Computed values

- Ti$_3$O$_5$ in Cmc2$_1$, No. 36: r²SCAN+U electron effective mass along a 1.0 mₑ, electron effective mass along c 6.4 mₑ